DFT results

AM05 run on triclinic CoRhIn2O8 (#2) finished: electronic DOS in a window of about ±0.4 eV centered on the Fermi energy = 0.648 states/eV per atom, spin polarization around the Fermi energy = -19.53 %, highest spin magnetic moment among all atomic sites = 0.898 μ_B
r2SCAN run on hexagonal HfZrTiN3 (#186) finished: electronic DOS in a window of about ±0.4 eV centered on the Fermi energy = 0.314 states/eV per atom
HSE06 run on La3AlC (Pm-3m) finished: electronic DOS in a window of about ±0.4 eV centered on the Fermi energy = 0.530 states/eV per atom, max. Γ phonon freq. (computed cell) = 404.0 1/cm
WC run on LaCo2Ga5 (Immm) finished: electronic DOS in a window of about ±0.4 eV centered on the Fermi energy = 0.562 states/eV per atom
HSE12 run on monoclinic VMoSi3Ge (#8) finished: electronic DOS in a window of about ±0.4 eV centered on the Fermi energy = 0.256 states/eV per atom, mixing enthalpy with respect to C2/m VMoSi4 and C2/m VMoGe4 = 18.03 meV/atom
LDA run on monoclinic W2O2Cl3F3 (#6) finished: electronic DOS in a window of about ±0.4 eV centered on the Fermi energy = 0.618 states/eV per atom
GAM run on ScAu4Sn (F-43m) finished: electronic DOS in a window of about ±0.4 eV centered on the Fermi energy = 0.672 states/eV per atom
r²SCAN+rVV10 run on orthorhombic NiInSn (#46) finished: electronic DOS in a window of about ±0.4 eV centered on the Fermi energy = 0.406 states/eV per atom
LDA run on Hf8CoRhZn2 (I4/mmm) finished: electronic DOS in a window of about ±0.4 eV centered on the Fermi energy = 0.723 states/eV per atom, highest spin magnetic moment among all atomic sites = 0.001 μ_B
AM05+SOC run on Ba3FeNb2O9 (P-3m1) finished: electronic DOS in a window of about ±0.4 eV centered on the Fermi energy = 0.345 states/eV per atom, highest spin magnetic moment among all atomic sites = 1.114 μ_B, maximum absolute m_orb over all atomic sites = 0.064 μ_B
PBEsol run on tetragonal Ni3Sn (#139) finished: electronic DOS in a window of about ±0.4 eV centered on the Fermi energy = 0.919 states/eV per atom
HSE12 run on rhombohedral Ta3WO6 (#146) finished: electronic DOS in a window of about ±0.4 eV centered on the Fermi energy = 0.346 states/eV per atom
optB88-vdW run on orthorhombic vanadium(III) oxybromide (#59) finished: electronic DOS in a window of about ±0.4 eV centered on the Fermi energy = 0.767 states/eV per atom, spin polarization around the Fermi energy = 99.96 %, highest spin magnetic moment among all atomic sites = 1.867 μ_B
r2SCAN run on Zr3Pd5AuAl3 (Imm2) finished: electronic DOS in a window of about ±0.4 eV centered on the Fermi energy = 0.522 states/eV per atom, max. Γ phonon freq. (computed cell) = 275.9 1/cm
r2SCAN run on FePd2Pt (P4/mmm) finished: electronic DOS in a window of about ±0.4 eV centered on the Fermi energy = 0.716 states/eV per atom, spin polarization around the Fermi energy = -39.92 %, max. Γ phonon freq. (computed cell) = 249.0 1/cm, highest spin magnetic moment among all atomic sites = 3.575 μ_B, mixing enthalpy with respect to Pm-3m FePt3 and Pm-3m FePd3 = -11.33 meV/atom
r2SCAN run on rhombohedral Ni2PtAg3Bi6 (#148), +0.5% biaxial strain in the (0001) plane finished: electronic DOS in a window of about ±0.4 eV centered on the Fermi energy = 0.379 states/eV per atom, strain energy = 0.463 meV/atom, half-trace of the in-plane stress tensor (compression negative) = 0.576 GPa